Computed values

Calculations on AgAl3 (P4/mmm) (-3% biaxial strain in the (001) plane, other dimensions held) with EAM (force field) yield an E_strained − E_unstrained of 21.40 meV per atom and an avg. in-plane stress (+ = tension) of -7.346 GPa. Calculations on Al4YBN6 (P3m1, No. 156) (P = 12 GPa) with HSE06@PBE yield a theoretical Eg of 4.00 eV. Calculations on VZrSiGe (Pmm2, No. 25) with PET-MAD-S 1.6 (machine-learned potential) yield a ΔHf of -0.38 eV per atom. Calculations on NbHfPb2O6 (P4/mmm, No. 123) ((001) biaxial strain, ε = +0.75%) with PBEsol yield a near-Fermi-level density of states (DOS, window half-width ≈ 0.2 eV) of 0.370 states/eV per atom and an avg. in-plane stress (+ = tension) of 2.693 GPa. Calculations on rutile-type calcium bromide (P4_2/mnm, No. 136) with GLLB-SC yield an effective mass of electrons of 0.37 m_0. Calculations on Si2CO6 (C2, No. 5) with optB88-vdW yield a Hill-averaged shear modulus GH of 58.35 GPa, a Young's modulus (Voigt–Reuss–Hill average) of 145.0 GPa, a ν (Hill average) of 0.242, a longitudinal sound velocity vl (polycrystalline) of 7.582 km/s and a shear sound speed (polycrystalline) of 4.422 km/s. With LAK, we obtain for Ge2SiC (Cm, No. 8) a theoretical Eg of 0.00 eV. With WC, we obtain for a 2D slab of PtZrS2Se2 (uniaxially strained by +4.5% along a shortest lattice vector) a theoretical Eg of 0.60 eV. Calculations on KLaTi2O6 (P4/mmm) with PBE yield a calculated density of 5.042 g/cm^3, a nearest-neighbor distance averaged over all atoms of 2.114 Å, a lattice parameter along the a axis of 3.931 Å, a lattice parameter c of 7.881 Å and an average Ti-site bond length (6 nearest neighbors) of 1.975 Å. Calculations on Li4NCl (R-3m, No. 166) ((0001) biaxial strain, ε = -2%) with GLLB-SC yield an effective mass of electrons of 0.48 m_0. With LDA, we obtain for RbCaBr2I (Pmma) (+2.4% uniaxial strain along [001]) a theoretical minimum direct band gap of 3.048 eV. Calculations on Ti2N2O (I4/mmm) with MACE-MPA-0 (machine-learned potential) yield a K0 of 148 GPa. Calculations on YScAlN3 (Imm2) with r2SCAN yield a calculated density of 4.830 g/cm^3, a nearest-neighbor distance averaged over all atoms of 2.157 Å, a lattice parameter along the a axis of 3.152 Å, a unit-cell edge length b of 4.659 Å, a lattice parameter c of 9.499 Å and an average Al-site bond length (6 nearest neighbors) of 2.194 Å. With B3LYP, we obtain for GeSi3 (P-4m2, No. 115) ((100) biaxial strain, ε = +1.5%) a theoretical Eg of 1.57 eV. With PBEsol, we obtain for FeAlO3 (R32) a longitudinal sound velocity vl (polycrystalline) of 8.588 km/s, a shear sound speed (polycrystalline) of 4.681 km/s and a θD^el of 742.6 K. Calculations on ZnHgSeTe (R3m, No. 160) with Stillinger-Weber (force field) (remark: without LO-TO splitting) yield a highest-frequency Γ mode without LO–TO splitting of 291 cm^-1. Calculations on Mo3NbN4 (Pm-3m) with SevenNet-l3i5 (machine-learned potential) (remark: without LO-TO splitting) yield a highest-frequency Γ mode without LO–TO splitting of 245 cm^-1. With PBEsol, we obtain for InGaS3 (R3c) (-1.5% biaxial strain in the (0001) plane) (remark: without LO-TO splitting) a highest-frequency Γ mode without LO–TO splitting of 357 cm^-1. With PET-OMAD-S+D3(BJ) (machine-learned potential), we obtain for Al4In3P3As4 (R3m, No. 160) ((0001) biaxial strain, ε = +1.6%) a V/N of 23.8 Å³/atom. Calculations on BaSr2Nb3O9 (P4/mmm) with r2SCAN yield a theoretical Eg of 0.00 eV. With LDA, we obtain for AlGaAsSb (P3m1, No. 156) ((0001) biaxial strain, ε = +2%) a lattice parameter along the a axis of 4.198 Å, a lattice parameter c of 6.732 Å, a calculated density of 4.741 g/cm^3, a nearest-neighbor distance averaged over all atoms of 2.504 Å, a distance from gallium to the closest atom in its first coordination shell of 2.449 Å and a largest Ga–ligand distance in the first coordination shell of 2.596 Å. With PBE, we obtain for HfSi2O6 (C222, No. 21) (uniaxially strained by -2% along [010]) a lattice parameter along the a axis of 5.226 Å, a unit-cell edge length b of 9.703 Å, a lattice parameter c of 6.085 Å, a calculated density of 3.559 g/cm^3, a nearest-neighbor distance averaged over all atoms of 1.663 Å and a distance from hafnium to the closest atom in its first coordination shell of 1.944 Å. Calculations on L21 AlFe2Ta with PBEsol yield a V/N of 12.5 Å³/atom. With r2SCAN, we obtain for a 2D slab of CrHg2O4 an E_vac − E_CBM of 5.82 eV.